transition-state theory on optB88-vdW//r²SCAN+rVV10 gives the reaction O-H* + Ru(tmm)(CO)3 → O-Ru(CO)3(tmm·H)* (Ru(tmm)(CO)3 = tricarbonyl(trimethylenemethane)ruthenium) at a full inhibitor layer of (dimethylamino)dimethyl(3,3,3-trifluoropropyl)silane (bound by SiMe2(C2H4CF3)(NMe2) + H* → SiC5H10F3* + C2H7N; 2.1 per nm²) on amorphous SiO₂ with 4.1×10¹⁴ OH/cm² (1.45 nm² cell, gas at 10 Pa) (remark: not checked against measurements; from a constrained structure, not a true saddle; one patch of a glass that a learned potential made; the slab has a lower form; with estimated vibrations) an Arrhenius activation energy of the reaction from the adsorbed state at 250 °C of 1.47 eV, a base-10 logarithm of the unimolecular rate constant from the adsorbed state in s⁻¹ at 250 °C of -2.2, a decadic logarithm of the reverse reaction rate constant, k in s⁻¹, at 250 °C of 5.1 and a lg(rf / s⁻¹) per site, reverse reaction excluded, T = 250 °C of -8.6.

transition-state theory on r²SCAN+rVV10 predicts that the reaction [C6H6N]* + MoCl5 → Cl* + [C6H6N]MoCl4 at a full inhibitor layer of aniline (bound by aniline → C6H6N* + H*; 3.6 per nm²), less one molecule per cell, on unpassivated (111)-oriented CoSi₂ with a terminal Si-Co-Si trilayer (1.10 nm² cell, gas at 10 Pa) (remark: not checked against measurements; from a constrained structure, not a true saddle; with estimated vibrations) has an Arrhenius activation energy of the reaction from the adsorbed state at 400 °C of 0.28 eV, a log10 A (s⁻¹), reaction from the adsorbed state, 400 °C of 13.2, a base-10 logarithm of the unimolecular rate constant from the adsorbed state in s⁻¹ at 400 °C of 11.1 and a log10 of the reactive sticking coefficient at 400 °C of 0.0.

transition-state theory on rev-vdW-DF2//r²SCAN+rVV10 predicts that the reaction C2H3O2* + H2 → AcOH + H* at a full inhibitor layer of acetic acid (bound by AcOH + OH* → C2H3O2* + H2O; 3.8 per nm²) on OH-terminated disordered RuO₂ layer on Ru(0001) at 3.8 OH/nm², modelling native ruthenium oxide (1.57 nm² cell, gas at 10 Pa) (remark: r2SCAN+rVV10 missed its lab check on layers' densities and losses; its electronic state is in doubt; one patch of a glass that a learned potential made) has an Arrhenius activation energy of the reaction from the adsorbed state at 250 °C of 0.73 eV, a base-10 logarithm of the unimolecular rate constant from the adsorbed state in s⁻¹ at 250 °C of 5.3 and a log10 of the reactive sticking coefficient at 250 °C of -10.0.

transition-state theory on rev-vdW-DF2//r²SCAN+rVV10 gives the reaction N-H* + HfCp(NMe2)3 → N-Hf(C5H5)(NMe2)2* + HNMe2 (HfCp(NMe2)3 = (cyclopentadienyl)tris(dimethylamido)hafnium) on β-Si₃N₄(0001) with Si-H and NH surface densities of 6.0 and 6.0 nm⁻² (1.50 nm² cell, gas at 10 Pa) (remark: this method missed its lab check on sticking probabilities) an Arrhenius activation energy of the reaction from the adsorbed state at 250 °C of 1.69 eV, a base-10 logarithm of the unimolecular rate constant from the adsorbed state in s⁻¹ at 250 °C of -7.0, a decadic logarithm of the reverse reaction rate constant, k in s⁻¹, at 250 °C of 9.4 and a log10 of the reactive sticking coefficient at 250 °C of -20.2.

transition-state theory on HSE06-D3(BJ)//r²SCAN+rVV10 predicts that the reaction [C6H6N]* + Ru(EtCp)2 → EtCp* + [C6H6N]Ru(EtCp) (Ru(EtCp)2 = bis(ethylcyclopentadienyl)ruthenium) at a full inhibitor layer of aniline (bound by aniline + OH* → C6H6N* + H2O; 3.3 per nm²) on hydroxylated (0001) surface of hexagonal La₂O₃ with 10.0 OH groups per nm² (1.20 nm² cell, gas at 10 Pa) (remark: not checked against measurements; from a constrained structure, not a true saddle; the slab has a lower form; the surface has many forms, and lower ones may exist; with estimated vibrations) has an Arrhenius activation energy of the reaction from the adsorbed state at 250 °C of 5.94 eV, a base-10 logarithm of the unimolecular rate constant from the adsorbed state in s⁻¹ at 250 °C of -44.4 and a log10 of the reactive sticking coefficient at 250 °C of -55.5.

transition-state theory on optB88-vdW//r²SCAN+rVV10 predicts that the reaction SiMe3(NMe2) → C5H14NSi* + H* (by C-H scission, on the surface's metal atoms; SiMe3(NMe2) = (dimethylamino)trimethylsilane) on bare β-Mo2N(001) (1.44 nm² cell, gas at 10 Pa) (remark: r2SCAN+rVV10 missed its lab check on sticking probabilities; its electronic state is in doubt; r2SCAN+rVV10's magnetism here may be an artefact; the slab has a lower form) has an Arrhenius activation energy of the reaction from the adsorbed state at 250 °C of 0.48 eV, a base-10 logarithm of the unimolecular rate constant from the adsorbed state in s⁻¹ at 250 °C of 7.7, a decadic logarithm of the reverse reaction rate constant, k in s⁻¹, at 250 °C of 3.3 and a log10 of the reactive sticking coefficient at 250 °C of 0.0.

transition-state theory on r²SCAN+rVV10 predicts that the reaction HfCl4 → HfCl3* + Cl* at a full inhibitor layer of aniline (bound by aniline → C6H6N* + ½ H2; 4.0 per nm²), less one molecule per cell, on Ru(0001), with a quarter layer of O in hcp hollows (2×2) (1.76 nm² cell, gas at 10 Pa) (remark: not checked against measurements; from a constrained structure, not a true saddle; with estimated vibrations) has an Arrhenius activation energy of the reaction from the adsorbed state at 250 °C of 0.09 eV, a log10 A (s⁻¹), reaction from the adsorbed state, 250 °C of 13.1, a base-10 logarithm of the unimolecular rate constant from the adsorbed state in s⁻¹ at 250 °C of 12.2, a decadic logarithm of the reverse reaction rate constant, k in s⁻¹, at 250 °C of 7.4 and a log10 of the reactive sticking coefficient at 250 °C of 0.0.

transition-state theory on HSE06-D3(BJ)//r²SCAN+rVV10 predicts that the reaction [C2H5O]* + MoCl5 → Cl* + [C2H5O]MoCl4 at a full inhibitor layer of ethanol (bound by EtOH + OH* → C2H5O* + H2O; 4.5 per nm²) on hydroxylated m-ZrO₂(1̄11) with 4.5 bridging OH/nm² (1.33 nm² cell, gas at 10 Pa) (remark: not checked against measurements; from a constrained structure, not a true saddle; the top may be a constrained point on the way into the layer; with estimated vibrations) has an Arrhenius activation energy of the reaction from the adsorbed state at 400 °C of 0.18 eV, a base-10 logarithm of the unimolecular rate constant from the adsorbed state in s⁻¹ at 400 °C of 10.7 and a log10 of the reactive sticking coefficient at 400 °C of -1.0.

transition-state theory on r²SCAN+rVV10 gives the reaction Mo(PhEt)2 → C16H19Mo* + H* (by C-H scission; Mo(PhEt)2 = bis(ethylbenzene)molybdenum) on bare Co(0001) surface (1.47 nm² cell, gas at 10 Pa) (remark: this method missed its lab check on sticking probabilities; a higher saddle may lie on the way; a lower path may exist; the adsorbed molecule has a nearly broken bond; with estimated vibrations) an Arrhenius activation energy of the reaction from the adsorbed state at 250 °C of 0.30 eV, a log10 A (s⁻¹), reaction from the adsorbed state, 250 °C of 12.2 and a base-10 logarithm of the unimolecular rate constant from the adsorbed state in s⁻¹ at 250 °C of 9.3.

transition-state theory on r²SCAN+rVV10 gives the reaction F* + Hf(MeCp)2Me(OMe) → OMe* + Hf(MeCp)2MeF (Hf(MeCp)2Me(OMe) = methoxo(methyl)bis(methylcyclopentadienyl)hafnium) on amorphous Al2O3 with 7.2 F per nm² (2.22 nm² cell, gas at 10 Pa) (remark: this method missed its lab check on sticking probabilities; a higher saddle may lie on the way; one patch of a glass that a learned potential made; the slab has a lower form) an Arrhenius activation energy of the reaction from the adsorbed state at 250 °C of 1.15 eV, a log10 A (s⁻¹), reaction from the adsorbed state, 250 °C of 12.1, a base-10 logarithm of the unimolecular rate constant from the adsorbed state in s⁻¹ at 250 °C of 1.0, a decadic logarithm of the reverse reaction rate constant, k in s⁻¹, at 250 °C of 7.3 and a log10 of the reactive sticking coefficient at 250 °C of -0.3.

transition-state theory on optB88-vdW//r²SCAN+rVV10 predicts that the reaction [C4H9S]* + Ru(cymene)(chd) → [C4H9S]Ru(cymene)* + chd (Ru(cymene)(chd) = (1,3-cyclohexadiene)(p-cymene)ruthenium) at a full inhibitor layer of butanethiol (bound by BuSH → C4H9S* + ½ H2; 5.6 per nm²) on clean TiN (100) facet (1.78 nm² cell, gas at 10 Pa) (remark: not checked against measurements; from a constrained structure, not a true saddle; its electronic state is in doubt; the reference layer relaxed to a lower form; with estimated vibrations) has an Arrhenius activation energy of the reaction from the adsorbed state at 250 °C of 6.65 eV, a base-10 logarithm of the unimolecular rate constant from the adsorbed state in s⁻¹ at 250 °C of -51.4 and a log10 of the reactive sticking coefficient at 250 °C of -64.2.

transition-state theory on rev-vdW-DF2//r²SCAN+rVV10 gives the reaction Mo(NtBu)2(NMe2)2 → Mo(NtBu)2(NMe2)* + NMe2* (Mo(NtBu)2(NMe2)2 = bis(tert-butylimido)bis(dimethylamido)molybdenum) at a full inhibitor layer of butanethiol (bound by BuSH → C4H9S* + ½ H2; 6.1 per nm²), less one molecule per cell, on bare W(110) surface (1.48 nm² cell, gas at 10 Pa) (remark: not checked against measurements; a surface atom is drawn up, over an unknown barrier; from a constrained structure, not a true saddle; the reference layer relaxed to a lower form; with estimated vibrations) an Arrhenius activation energy of the reaction from the adsorbed state at 250 °C of 6.69 eV, a base-10 logarithm of the unimolecular rate constant from the adsorbed state in s⁻¹ at 250 °C of -55.2 and a log10 of the reactive sticking coefficient at 250 °C of -69.5.

transition-state theory on optB88-vdW//r²SCAN+rVV10 predicts that the reaction GeCl4 → GeCl3* + Cl* (opening one of the surface's Si-Ge bonds) on Cl-terminated Si₀.₅Ge₀.₅(100)-(2×1) (one Cl per dimer atom) (1.22 nm² cell, gas at 10 Pa) (remark: r2SCAN+rVV10 missed its lab check on sticking probabilities; a lower path may exist; one random arrangement of the alloy) has an Arrhenius activation energy of the reaction from the adsorbed state at 250 °C of 2.50 eV, a base-10 logarithm of the unimolecular rate constant from the adsorbed state in s⁻¹ at 250 °C of -11.7, a decadic logarithm of the reverse reaction rate constant, k in s⁻¹, at 250 °C of -2.1 and a lg(rf / s⁻¹) per site, reverse reaction excluded, T = 250 °C of -20.4.

transition-state theory on r²SCAN+rVV10 gives the reaction CHO2* + H2O → HCOOH + OH* at a full inhibitor layer of HCOOH (bound by HCOOH + OH* → CHO2* + H2O; 6.7 per nm²) on amorphous HfO₂ with 6.7×10¹⁴ OH/cm² (1.19 nm² cell, gas at 10 Pa) (remark: this method missed its lab check on layers' densities and losses; a higher saddle may lie on the way; an unconfirmed saddle; one patch of a glass that a learned potential made; with estimated vibrations) an Arrhenius activation energy of the reaction from the adsorbed state at 250 °C of 1.23 eV, a log10 A (s⁻¹), reaction from the adsorbed state, 250 °C of 15.3, a base-10 logarithm of the unimolecular rate constant from the adsorbed state in s⁻¹ at 250 °C of 3.5, a decadic logarithm of the reverse reaction rate constant, k in s⁻¹, at 250 °C of 8.0 and a log10 of the reactive sticking coefficient at 250 °C of -6.6.

transition-state theory on r²SCAN+rVV10 predicts that the reaction MoOCl4 → MoOCl3* + Cl* on bare TaN(100) (cubic, distorted) (1.54 nm² cell, gas at 10 Pa) (remark: this method missed its lab check on sticking probabilities; a bond of the adsorbed molecule is much longer than in the gas; a structure isn't fully relaxed; other bonds change too; the ideal slab's distortion is peculiar to this cell) has an Arrhenius activation energy of the reaction from the adsorbed state at 250 °C of 0.42 eV, a log10 A (s⁻¹), reaction from the adsorbed state, 250 °C of 12.7 and a base-10 logarithm of the unimolecular rate constant from the adsorbed state in s⁻¹ at 250 °C of 8.7.

transition-state theory on r²SCAN+rVV10 gives the reaction Ru(dmbd)(CO)3 → Ru(dmbd)(CO)2* + CO (Ru(dmbd)(CO)3 = tricarbonyl(2,3-dimethylbutadiene)ruthenium) on hydroxylated rutile SnO2(110), with 4.7 terminal OH and 4.7 bridging OH per nm² (1.29 nm² cell, gas at 10 Pa) (remark: this method missed its lab check on sticking probabilities; sensitive to the slab's thickness) an Arrhenius activation energy of the reaction from the adsorbed state at 250 °C of 1.42 eV, a log10 A (s⁻¹), reaction from the adsorbed state, 250 °C of 13.1, a base-10 logarithm of the unimolecular rate constant from the adsorbed state in s⁻¹ at 250 °C of -0.6, a decadic logarithm of the reverse reaction rate constant, k in s⁻¹, at 250 °C of 11.2 and a log10 of the reactive sticking coefficient at 250 °C of -12.9.

transition-state theory on r²SCAN+rVV10 gives the reaction O-H* + HfCp(NMe2)3 → O-Hf(C5H5)(NMe2)2* + HNMe2 (HfCp(NMe2)3 = (cyclopentadienyl)tris(dimethylamido)hafnium) on hydroxylated wurtzite ZnO(0001) (5.6 bridging OH/nm²) (1.08 nm² cell, gas at 10 Pa) (remark: this method missed its lab check on sticking probabilities; a lower path may exist; a lower, reacted state exists; includes a rearrangement of the surface; other bonds change too; the adsorbed molecule has a nearly broken bond; the polar slab has an unscreened field) an Arrhenius activation energy of the reaction from the adsorbed state at 250 °C of 0.04 eV, a log10 A (s⁻¹), reaction from the adsorbed state, 250 °C of 12.5 and a base-10 logarithm of the unimolecular rate constant from the adsorbed state in s⁻¹ at 250 °C of 12.1.

transition-state theory on optB88-vdW//r²SCAN+rVV10 gives the reaction Ru(tmm)(CO)3 → Ru(tmm)(CO)2* + CO* (Ru(tmm)(CO)3 = tricarbonyl(trimethylenemethane)ruthenium) at a full inhibitor layer of imidazole (bound by imidazole → C3H3N2* + ½ H2; 6.1 per nm²) on bare Cu(111) surface (1.48 nm² cell, gas at 10 Pa) (remark: not checked against measurements; a higher saddle may lie on the way; a surface atom is drawn up, over an unknown barrier; from a constrained structure, not a true saddle; with estimated vibrations) an Arrhenius activation energy of the reaction from the adsorbed state at 250 °C of 2.45 eV, a base-10 logarithm of the unimolecular rate constant from the adsorbed state in s⁻¹ at 250 °C of -11.0 and a lg(rf / s⁻¹) per site, reverse reaction excluded, T = 250 °C of -20.0.

transition-state theory on r²SCAN+rVV10 predicts that the reaction Ru(EtCp)2 → C14H17Ru* + H* (by C-H scission, and then H2O leaves to the gas; Ru(EtCp)2 = bis(ethylcyclopentadienyl)ruthenium) at a full inhibitor layer of 3-hexyne (bound by hexyne + H* → C6H11*; 2.8 per nm²) on Cu₂O(100) with bridging OH at an areal density of 5.6/nm², standing in for copper's native oxide (1.43 nm² cell, gas at 10 Pa) (remark: not checked against measurements; from a constrained structure, not a true saddle; the highest top is that of the by-product's leaving; with estimated vibrations) has an Arrhenius activation energy of the reaction from the adsorbed state at 250 °C of 2.42 eV, a log10 A (s⁻¹), reaction from the adsorbed state, 250 °C of 14.0, a base-10 logarithm of the unimolecular rate constant from the adsorbed state in s⁻¹ at 250 °C of -9.3 and a log10 of the reactive sticking coefficient at 250 °C of -21.2.

transition-state theory on r²SCAN+rVV10 gives the reaction Hf(NEtMe)4 → Hf(NEtMe)3* + NEtMe* (Hf(NEtMe)4 = tetrakis(ethylmethylamido)hafnium) on clean TiC (100) facet (1.21 nm² cell, gas at 10 Pa) (remark: this method missed its lab check on sticking probabilities; a higher saddle may lie on the way; crowded by its periodic images) an Arrhenius activation energy of the reaction from the adsorbed state at 250 °C of 1.01 eV, a log10 A (s⁻¹), reaction from the adsorbed state, 250 °C of 13.9, a base-10 logarithm of the unimolecular rate constant from the adsorbed state in s⁻¹ at 250 °C of 4.2, a decadic logarithm of the reverse reaction rate constant, k in s⁻¹, at 250 °C of 4.8 and a lg(rf / s⁻¹) per site, reverse reaction excluded, T = 250 °C of 3.8.

transition-state theory on optB88-vdW//r²SCAN+rVV10 predicts that the reaction InCp → C5H4In* + H* (by C-H scission; InCp = (cyclopentadienyl)indium) at a full inhibitor layer of (dimethylamino)trimethylsilane (bound by SiMe3(NMe2) → SiC5H14N* + ½ H2; 2.0 per nm²) on bare Mo(110) (1.54 nm² cell, gas at 10 Pa) (remark: not checked against measurements; a higher saddle may lie on the way; from a constrained structure, not a true saddle; the inhibitors move aside, over an unknown barrier; the top may be a constrained point on the way into the layer; with estimated vibrations) has an Arrhenius activation energy of the reaction from the adsorbed state at 250 °C of 0.55 eV, a base-10 logarithm of the unimolecular rate constant from the adsorbed state in s⁻¹ at 250 °C of 6.7, a decadic logarithm of the reverse reaction rate constant, k in s⁻¹, at 250 °C of -2.9 and a log10 of the reactive sticking coefficient at 250 °C of -5.5.

transition-state theory on optB88-vdW//r²SCAN+rVV10 predicts that the reaction C6H6N* + H2 → aniline + H* at a full inhibitor layer of aniline (bound by aniline → C6H6N* + H*; 4.5 per nm²) on clean TiSi₂(001) with the C54 structure (1.57 nm² cell, gas at 10 Pa) (remark: r2SCAN+rVV10 missed its lab check on layers' densities and losses; the slab has a lower form) has an Arrhenius activation energy of the reaction from the adsorbed state at 250 °C of 1.00 eV, a base-10 logarithm of the unimolecular rate constant from the adsorbed state in s⁻¹ at 250 °C of 2.8 and a log10 of the reactive sticking coefficient at 250 °C of -14.5.

transition-state theory on r²SCAN+rVV10 gives the reaction [C4H9S]* + MoCl5 → Cl* + [C4H9S]MoCl4 at a full inhibitor layer of butanethiol (bound by BuSH → C4H9S* + ½ H2; 6.5 per nm²) on clean NiAl (110) facet (0.92 nm² cell, gas at 10 Pa) (remark: not checked against measurements; an inhibitor lifts off the surface, over an unknown barrier; from a constrained structure, not a true saddle; includes a rearrangement of the surface; the adsorbed precursor is ionized, so this holds only at about one per cell; the top is only an upper limit; the top may be a constrained point on the way into the layer; with estimated vibrations) an Arrhenius activation energy of the reaction from the adsorbed state at 400 °C of 2.41 eV, a log10 A (s⁻¹), reaction from the adsorbed state, 400 °C of 12.6 and a base-10 logarithm of the unimolecular rate constant from the adsorbed state in s⁻¹ at 400 °C of -5.4.

transition-state theory on HSE06-D3(BJ)//r²SCAN+rVV10 predicts that the reaction Mo(CO)5* + H2 → Mo(CO)4(H2)* + CO on wurtzite CoO(0001) with 5.7 bridging OH per nm² (a model of cobalt's native oxide), carrying the product of Mo(CO)6 → Mo(CO)5* + CO (1.40 nm² cell, gas at 10 Pa) (remark: not checked against measurements; a lower path may exist; the ligand could probably leave far faster unaided) has an Arrhenius activation energy of the reaction from the adsorbed state at 250 °C of 1.19 eV, a base-10 logarithm of the unimolecular rate constant from the adsorbed state in s⁻¹ at 250 °C of 1.3, a decadic logarithm of the reverse reaction rate constant, k in s⁻¹, at 250 °C of 11.6 and a log10 of the reactive sticking coefficient at 250 °C of -11.3.